At the r²SCAN level, As₂BaO₈Pt (C2/m) shows a formation energy of -1.57 eV per atom.